DFT results

r²SCAN on HSE06 geometries gives a H–Cl defect pair (Hᵢ–Cl_O) in m-zirconium dioxide (charge +1, spin 1/2, on the O site with 3 Zr at a mean 2.09 Å, about C1 symmetry, nucleus: Zr with 6 O at 2.11 to 2.27 Å and 1 Cl at 2.44 Å, with the most spin) (remark: hardly checked against measurements for such a metal; this charge is never the stable one; the orbital term is left out, and may be large; the isotropic part lacks core polarization; in a test radical the isotropic part was over 25% off the all-electron value) a b(⁹¹Zr) (axial hf coupling, A∥ = a + 2b) of 10.1 MHz.
HSE06 predicts that a Sr–F defect pair (Sr_Hf–F_O) in HZO (Pc) (polar orthorhombic phase, Hf and Zr in alternate (001) planes, charge 0, spin 1/2, on the O site with 2 Hf and 1 Zr at a mean 2.11 Å, about C1 symmetry, nucleus: Zr with 7 O at 2.06 to 2.21 Å, 3.18 Å from the atom with the most spin) (remark: this charge is never the stable one; the defect's images may have set the spin's place; the isotropic part lacks core polarization) has a b(⁹¹Zr) (axial hf coupling, A∥ = a + 2b) of 0.36 MHz.